At the r2SCAN with HSE06's shift level, a-HfO2-BaO-La2O3-Al2O3 (molar ratio 40.2:37.8:18.3:3.7) (remark: a learned potential made the glass) shows a calculated optical gap E_opt from Tauc extrapolation of 5.13 eV and a n (λ = 633 nm) of 1.945.

According to r2SCAN with HSE06's shift, a-In0.38Sn0.38Zn0.24O1.57 (remark: a learned potential made the glass) has a calculated optical gap E_opt from Tauc extrapolation of 2.11 eV and a n (λ = 633 nm) of 2.108.

At the r2SCAN with HSE06's shift level, amorphous Y86La14 oxide (remark: a learned potential made the glass) shows a calculated optical gap E_opt from Tauc extrapolation of 5.18 eV and a n (λ = 633 nm) of 2.003.

At the r2SCAN with HSE06's shift level, amorphous Hf32La29Sc28Ta11 oxide (remark: a learned potential made the glass) shows a calculated optical gap E_opt from Tauc extrapolation of 5.24 eV and a n (λ = 633 nm) of 2.090.